First-principles data

Sc-site Ti (Ti(Sc)) in ScPdNiGa (F4̄3m) (1 of 8 replaced) was studied in r²SCAN, where its DOS within ~0.4 eV of EF equals 0.578 states/eV per atom.
Zr-site Hf (Hf(Zr)) (4-fold site) in Zr₃Ge₂ (P4/mbm) (1 of 18 replaced) was studied in optB88-vdW, where its DOS within ~0.4 eV of EF equals 0.726 states/eV per atom.
Within rev-vdW-DF2, Ge-site Na (Na(Ge)) in C11b molybdenum digermanide (1 of 18 replaced) is found to have a DOS within ~0.4 eV of EF of 0.389 states/eV per atom.
Within MS-PBEl, a neutral Te-on-Zr antisite defect (Te(Zr)) in HfZr₂NbTe₈ (P1̄) (cell size N_atoms = 24) is found to have a DOS within ~0.4 eV of EF of 0.396 states/eV per atom.
Within HLE17, Al-site Si (Si(Al)) in Co₂FeAl (Fm3̄m) (1 of 8 replaced) (remark: doubtful) is found to have a DOS within ~0.4 eV of EF of 0.234 states/eV per atom and a spin polarization around the Fermi energy of 37.45 %.
Within DFT-LDA, CuNiCo₆Al₄ (I4/mmm) is found to have a DOS within ~0.4 eV of EF of 1.048 states/eV per atom, a spin polarization around the Fermi energy of -33.12 % and a maximum atom-resolved spin moment of 0.605 μ_B.
The neutral Te self-interstitial (Teᵢ) in Sc₈As₃Te₃Se (R3̄m) (cell size N_atoms = 30) was studied in SCAN+rVV10, where its DOS within ~0.4 eV of EF equals 0.475 states/eV per atom.
A neutral In-on-As antisite in rock-salt InAs (Fm-3m) (32-atom cell) was studied in GGA-PBEsol, where its DOS within ~0.4 eV of EF equals 0.459 states/eV per atom.
Within rVV10, Li-site Zn (Zn(Li)) in Li₂OsCl₆ (R3̄) (1 of 8 replaced) is found to have a DOS within ~0.4 eV of EF of 0.435 states/eV per atom, a spin polarization around the Fermi energy of -86.25 %, a M_tot per cell of 7 μ_B and a maximum atom-resolved spin moment of 1.200 μ_B.
Within sX-LDA, C-site S (S(C)) in Sc₃C₂ (P3̄m1) (1 of 14 replaced) is found to have a DOS within ~0.4 eV of EF of 0.365 states/eV per atom.
Within MS-PBEl, a neutral Nb monovacancy (V(Nb)) in NbCoP (P31m) (cell size N_atoms = 27) is found to have a DOS within ~0.4 eV of EF of 0.728 states/eV per atom.
Within SOGGA, Sc₃RhGa₂ (P4/mmm) is found to have a DOS within ~0.4 eV of EF of 0.512 states/eV per atom.
Within optB88-vdW, ZrV₄Mo (F4̄3m) is found to have a DOS within ~0.4 eV of EF of 1.288 states/eV per atom.
Within DFT-LDA, Hf₂IrAl₃ (P6₃/mmc) is found to have a DOS within ~0.4 eV of EF of 0.832 states/eV per atom.
W-site vanadium (site 1 of 2) in ordered W₁.₅Mo₁.₅Al (Pmm2) (1 of 12 replaced) was studied in GGA-PBEsol, where its DOS within ~0.4 eV of EF equals 0.409 states/eV per atom.
Within rev-vdW-DF2, Ca2Pt4Zn3Ga (P-4m2) is found to have a DOS within ~0.4 eV of EF of 0.332 states/eV per atom.
Cu-site Ir (Ir(Cu)) in orthorhombic lanthanum cuprate (1 of 4 replaced) was studied in r²SCAN, where its DOS within ~0.4 eV of EF equals 0.110 states/eV per atom.
Within WC, Al-site Pb (Pb(Al)) in FeAlSi (I4mm) (1 of 9 replaced) is found to have a DOS within ~0.4 eV of EF of 0.575 states/eV per atom, a spin polarization around the Fermi energy of 1.24 %, a M_tot per cell of 2.234 μ_B and a maximum atom-resolved spin moment of 1.041 μ_B.
Within HSE, a neutral As monovacancy (V(As)) (4-fold site) in YPdAs₂ (C2/m) (cell size N_atoms = 32) (remark: doubtful: the cells may differ in a second way, such as a distortion that only some of them made, so their differences needn't come from the stated change) is found to have a DOS within ~0.4 eV of EF of 0.469 states/eV per atom.
Within HISS, a neutral Ag monovacancy (V(Ag)) in Ca₂AgAl₇ (P4mm) (cell size N_atoms = 40) is found to have a DOS within ~0.4 eV of EF of 0.205 states/eV per atom.
Zn substituting for Ga in Ti2MoGa2 (P4/mbm) (1 in 12) was studied in GGA-PBEsol, where its DOS within ~0.4 eV of EF equals 0.777 states/eV per atom.
Au-site Zn (Zn(Au)) (next to 8 Au and 4 Nb) in NbAu₃ (P4/mmm) (1 of 24 replaced) was studied in r²SCAN, where its DOS within ~0.4 eV of EF equals 0.517 states/eV per atom.
PtNb₂Te₆ (C2/m) was studied in r2SCAN+rVV10, where its DOS within ~0.4 eV of EF equals 0.271 states/eV per atom.
Within SG4, a neutral Sr monovacancy (V(Sr)) in SrNiGe₃ (I4mm) (cell size N_atoms = 25) is found to have a DOS within ~0.4 eV of EF of 0.380 states/eV per atom.